Formula & Space group & Case & Method & Remark & Result & experiment \\
\hline
As$_2$La$_4$PSb & Cmmm & - & HSE & - & density of states within about 0.2 eV of the Fermi energy 0.041 states/eV per atom & - \\
Al$_4$Ga$_3$P$_6$Sb & R3m & in the Ga$_3$Al$_4$P$_6$As lattice & r²SCAN & doubtful: the gap is so narrow that the bands may be crossed or inverted & theoretical lowest direct band-gap energy E$_{dir}$ 0.525 eV & - \\
Ca3Al2P4 & C2/c & - & r²SCAN & - & lattice constant a 12.64 angstrom; lattice parameter b 9.824 angstrom; unit-cell edge length c 6.460 angstrom; calculated density 2.468 g/cc; average distance from each atom to its closest neighbor 2.526 angstrom; interaxial angle β in the conventional cell 90.36 deg & density = 2.474 g/cm³ (monoclinic, 200 K, calculated from X-ray cell) \\
CdHg$_4$Se$_2$Te$_3$ & C2/m & at 6 GPa & r²SCAN & - & lattice constant a 13.57 angstrom; lattice parameter b 4.072 angstrom; unit-cell edge length c 10.06 angstrom; calculated density 9.913 g/cc; average distance from each atom to its closest neighbor 2.844 angstrom; shortest Cd–neighbor distance in the first coordination shell 2.845 angstrom & - \\
alpha-PbO2-type SnO2 & Pbcn & - & r²SCAN & - & conduction-band effective mass 0.21 m₀ & SnO2 (P42/mnm): electron mass = 0.3 m_e (density-of-states) \\
C$_4$Te$_6$ & P2$_1$/c & - & rVV10 & - & formation enthalpy 0.81 eV atom⁻¹ & - \\
SnPt4S3Se7 & P3m1 & - & HSE06+D3(BJ) & - & theoretical E$_{gap}$ 0.54 eV & - \\
HfTiCSi & Pm & +1% biaxial strain in the (100) plane & r²SCAN & - & mean atomic volume 14.3 Å3/atom & - \\
NaMoIn2F6 & P4/mmm & P4/mmm order with 33% unlike pairs & HSE & - & magnetic moment 0.30 Bohr magnetons per atom & - \\
monoclinic InNbO$_4$ & - & +0.5% uniaxial strain parallel to [010] & r²SCAN & - & theoretical E$_{gap}$ 3.75 eV & - \\
CdCu$_2$SiTe$_4$ & Ama2 & - & GGA-PBEsol & doubtful: the gap is so narrow that the bands may be inverted & conduction-band effective mass 0.07 m₀ & - \\
Hf$_3$In$_3$Sc$_2$ & Immm & - & r²SCAN & - & bulk elastic modulus 94 GPa & - \\